Simulation summary

r2SCAN meta-GGA run on VWP4 (space group Cm) finished: sizes of spin moments (with spin-orbit coupling, V) = 0.44 μB, net spin moment (with spin-orbit coupling) = 0.58 μB per formula unit
r2SCAN+rVV10 run on IrGd6Cl10 (space group P-1, triclinic) finished: sizes of spin moments (with spin-orbit coupling, Gd) = 7.00 μB
r2SCAN+U run on La2CuPtO6 (space group C2/m) finished: sizes of spin moments (with spin-orbit coupling, Cu) = 0.68 μB
r2SCAN meta-GGA run on AuPtPd2 (space group R-3m, rhombohedral) finished: sizes of spin moments (with spin-orbit coupling, Pd) = 0.00 μB, sizes of spin moments (with spin-orbit coupling, Pt) = 0.00 μB, net spin moment (with spin-orbit coupling) = 0.00 μB per formula unit
r2SCAN meta-GGA run on IrGd2LiO6 (space group P2_1/c, monoclinic) finished: sizes of spin moments (with spin-orbit coupling, Gd) = 6.81 μB, sizes of spin moments (with spin-orbit coupling, Ir) = 0.71 μB, net spin moment (with spin-orbit coupling) = 12.15 μB per formula unit
r2SCAN+U+rVV10 run on LiTl2MnI6 (space group P-1) finished: sizes of spin moments (with spin-orbit coupling, Mn) = 4.40 μB, net spin moment (with spin-orbit coupling) = 4.17 μB per formula unit
r2SCAN+rVV10 run on TlOsHCl6 (space group Cm) finished: sizes of spin moments (with spin-orbit coupling, Os) = 1.08 μB
r2SCAN meta-GGA run on Tl3Sr5 (space group I4/mcm, tetragonal) finished: sizes of spin moments (with spin-orbit coupling, Tl) = 0.10 μB
r2SCAN+rVV10 run on U2AcRb3Te6 (space group C2/m, monoclinic) finished: sizes of spin moments (with spin-orbit coupling, U) = 2.68 μB, net spin moment (with spin-orbit coupling) = 5.79 μB per formula unit
r2SCAN meta-GGA run on CeLaO2Te (space group I4mm, tetragonal) finished: sizes of spin moments (with spin-orbit coupling, Ce) = 0.91 μB, net spin moment (with spin-orbit coupling) = 0.99 μB per formula unit
r2SCAN meta-GGA run on MgBiSrBaO6 (space group F-43m, cubic) finished: sizes of spin moments (with spin-orbit coupling, O) = 0.17 μB, net spin moment (with spin-orbit coupling) = 1.00 μB per formula unit
r2SCAN+U+rVV10 run on Rb2MnI4 (space group P21/m) finished: sizes of spin moments (with spin-orbit coupling, Mn) = 4.49 μB
r2SCAN meta-GGA run on FePt15Zn4 (space group P4/mmm) finished: sizes of spin moments (with spin-orbit coupling, Fe) = 3.52 μB
r2SCAN meta-GGA run on Zn2Ir3Ba (space group P6/mmm, hexagonal) finished: sizes of spin moments (with spin-orbit coupling, Ir) = 0.00 μB, net spin moment (with spin-orbit coupling) = 0.00 μB per formula unit
r2SCAN meta-GGA run on Zn2CoTa (space group P4mm, tetragonal) finished: sizes of spin moments (with spin-orbit coupling, Co) = 1.47 μB
r2SCAN meta-GGA run on Sn23Fe6 (space group Fm-3m, cubic) finished: sizes of spin moments (with spin-orbit coupling, Fe) = 2.51 μB
r2SCAN+U run on TaFeO4 (space group P2/c, monoclinic) finished: sizes of spin moments (with spin-orbit coupling, Fe) = 4.02 μB
r2SCAN+U run on Mn2YbSr3O8 (space group Amm2, orthorhombic) finished: sizes of spin moments (with spin-orbit coupling, Yb) = 0.56 μB, sizes of spin moments (with spin-orbit coupling, Mn) = 2.93 μB, net spin moment (with spin-orbit coupling) = 6.11 μB per formula unit
r2SCAN+U run on NpFr4F10 (space group I4/m, tetragonal) finished: sizes of spin moments (with spin-orbit coupling, Np) = 0.91 μB, net spin moment (with spin-orbit coupling) = 0.91 μB per formula unit
r2SCAN meta-GGA run on CeLaSbO2 (space group I4mm, tetragonal) finished: sizes of spin moments (with spin-orbit coupling, Ce) = 0.60 μB
r2SCAN+U run on NiBa2SbO6 (space group Fm-3m, cubic) finished: sizes of spin moments (with spin-orbit coupling, Ni) = 1.53 μB, net spin moment (with spin-orbit coupling) = 1.00 μB per formula unit
r2SCAN meta-GGA run on IrNiVNb (space group Pmmm, orthorhombic) finished: sizes of spin moments (with spin-orbit coupling, V) = 0.89 μB
r2SCAN meta-GGA run on La4FeSn (space group Immm) finished: sizes of spin moments (with spin-orbit coupling, Fe) = 2.24 μB, net spin moment (with spin-orbit coupling) = 1.67 μB per formula unit
r2SCAN+U run on In2NpO6 (space group P42/mnm) finished: sizes of spin moments (with spin-orbit coupling, Np) = 0.99 μB
r2SCAN+U run on SnSc2MnO6 (space group R3, rhombohedral) finished: sizes of spin moments (with spin-orbit coupling, Mn) = 4.18 μB
r2SCAN meta-GGA run on HfZrZn4 (space group F-43m) finished: sizes of spin moments (with spin-orbit coupling, Hf) = 0.59 μB, sizes of spin moments (with spin-orbit coupling, Zr) = 0.73 μB, net spin moment (with spin-orbit coupling) = 2.16 μB per formula unit
r2SCAN+rVV10 run on Rb2Pu2VSe6 (space group C2/m) finished: sizes of spin moments (with spin-orbit coupling, Pu) = 4.22 μB, sizes of spin moments (with spin-orbit coupling, V) = 2.15 μB, net spin moment (with spin-orbit coupling) = 10.74 μB per formula unit
r2SCAN meta-GGA run on Fe2Ac2Ge2C (space group C2/m, monoclinic) finished: sizes of spin moments (with spin-orbit coupling, Fe) = 2.14 μB
r2SCAN+U run on UKCs2F8 (space group I-4m2, tetragonal) finished: sizes of spin moments (with spin-orbit coupling, U) = 0.77 μB, net spin moment (with spin-orbit coupling) = 0.90 μB per formula unit
r2SCAN+rVV10 run on SnPuCsSe3 (space group P2_1/m, monoclinic) finished: sizes of spin moments (with spin-orbit coupling, Pu) = 4.62 μB, net spin moment (with spin-orbit coupling) = 4.85 μB per formula unit
r2SCAN+rVV10 run on FeNbTe5 (space group P21/m) finished: sizes of spin moments (with spin-orbit coupling, Fe) = 3.15 μB
r2SCAN+rVV10 run on SrHgNpBr6 (space group P312) finished: sizes of spin moments (with spin-orbit coupling, Np) = 2.88 μB, net spin moment (with spin-orbit coupling) = 2.88 μB per formula unit